{"formula": "rhombohedral ScGa₃O₆", "sg": "R3", "xc": "r2SCAN", "bulk elastic modulus [GPa]": 216}
{"formula": "CuZn6AlTe2S6", "sg": "Cm", "xc": "r2SCAN", "mass density [g/cc]": 4.53, "E_coh [eV atom⁻¹]": 3.21}
{"formula": "orthorhombic RhPdP", "sg": "Pnma", "xc": "r2SCAN", "mass density [g/cc]": 9.64, "ΔE vs. competing phases [meV per atom]": -14, "E_coh [eV atom⁻¹]": 5.01, "density of states at the Fermi level [per eV per atom]": 0.18}
{"formula": "rhombohedral Co₂GeSi₃", "sg": "R3̄m", "xc": "r2SCAN", "G-modulus [GPa]": 67, "Young modulus [GPa]": 177}
{"formula": "NiAs-type MgSe", "sg": "P63/mmc", "xc": "r2SCAN", "average volume per atom [A^3/atom]": 20.6}
{"formula": "orthorhombic CaRhPdSi", "sg": "Cmcm", "xc": "r2SCAN", "mass density [g/cc]": 6.31, "ΔE vs. competing phases [meV per atom]": -47, "E_coh [eV atom⁻¹]": 5.04, "density of states at the Fermi level [per eV per atom]": 0.31}
{"formula": "Zr5As3O", "sg": "P63/mcm", "xc": "PBEsol", "G-modulus [GPa]": 80, "Young modulus [GPa]": 205}
{"formula": "orthorhombic TiCoSb", "sg": "Pnma", "xc": "r2SCAN", "heat of formation [eV atom⁻¹]": -0.36}
{"formula": "wurtz-stannite Li₂CdSnS₄", "xc": "HSE06", "theoretical direct gap Eg^dir [eV]": 3.07, "theoretical Eg^SOC [eV]": 3.05, "measured": "optical gap 3.26 eV (diffuse-reflectance spectroscopy), band gap 3.26 eV (orthorhombic)"}
{"formula": "orthorhombic K₂PtAs₂", "sg": "Cmcm", "xc": "HSE06", "theoretical bandgap [eV]": 0.87}
{"formula": "orthorhombic BaYCuS₃", "sg": "Cmcm", "xc": "r2SCAN", "bulk elastic modulus [GPa]": 58}
{"formula": "orthorhombic SrIrSi₄", "sg": "Pmma", "case": "(011) surface", "xc": "PBEsol", "workfunction [eV]": 3.29}
{"formula": "orthorhombic Pb₂PtSn₃O₁₂", "sg": "Cmmm", "case": "(100) surface", "xc": "r2SCAN+rVV10", "surface energy γ [J m⁻²]": 1.40}
{"formula": "monoclinic Hf₂Te", "sg": "C2/m", "xc": "r2SCAN+rVV10", "magnetic moment per atom [μB/atom]": 0.00}
{"formula": "tetragonal BaZr₂Ir₃PtAl₂", "sg": "P4/nmm", "xc": "r2SCAN", "G-modulus [GPa]": 39, "Young modulus [GPa]": 96}
{"formula": "hexagonal NbCuAg", "sg": "P6̄m2", "xc": "r2SCAN", "average volume per atom [A^3/atom]": 15.3}
{"formula": "monoclinic Zn₃Al₄O₉", "sg": "C2/c", "xc": "a calculation of effective masses (r2SCAN on HSE06's structure, without spin-orbit coupling)", "energy of the lowest opposite-spin conduction state above the conduction band minimum [eV]": 0.00, "energy of the next band above the CBM at the same k-point, relative to the CBM [eV]": 1.03, "smallest energy separation to the next band among states near the valence band maximum [eV]": 0.01, "lowest hole effective mass in any crystal direction [m_0]": 3.43, "maximum eigenvalue of the hole effective-mass tensor [m_0]": 4.85, "abs(Ev↑ − Ev↓) [eV]": 0.00}
{"formula": "tetragonal La₃MoN₅", "sg": "I4/mcm", "xc": "r2SCAN, harmonic", "lowest optical phonon frequency ω_opt(Γ) in r2SCAN (< 0 if imaginary) [cm⁻¹]": -115, "r2SCAN wavenumber of the highest optical mode at Γ excluding the non-analytical term [cm⁻¹]": 908, "r2SCAN frequency of the softest cell-doubling mode (imaginary shown as negative) [cm⁻¹]": -149, "wavenumber of the largest imaginary mode at the r²SCAN level (written as negative, 0 if absent) [cm⁻¹]": -149, "phonon cutoff frequency from r2SCAN [cm⁻¹]": 915}
{"formula": "cubic FeCoAlB", "sg": "F4̄3m", "xc": "r2SCAN", "theoretical bandgap [eV]": 0.00}
{"formula": "ReB2-type WB₂", "case": "(101̄0) surface", "xc": "r2SCAN", "surface energy γ [J m⁻²]": 3.32}
{"formula": "triclinic Na₃AuTe₂Br₁₂", "sg": "P1̄", "xc": "r2SCAN+rVV10", "average volume per atom [A^3/atom]": 30.7}
{"formula": "cubic ZnIn₂Se₄", "sg": "Fd3̄m", "xc": "DD-RSH-CAM with spin-orbit coupling", "theoretical bandgap [eV]": 1.45, "measured": "ZnIn2Se4 (defect chalcopyrite, I-4): band gap 1.82 eV (photoelectric)"}
{"formula": "rhombohedral RbHf₇N₈", "sg": "R3̄m", "xc": "r2SCAN", "G-modulus [GPa]": 116, "Young modulus [GPa]": 294}
{"formula": "Ca3AlGe2", "sg": "Pnma", "case": "(001) surface", "xc": "r2SCAN", "workfunction [eV]": 3.39}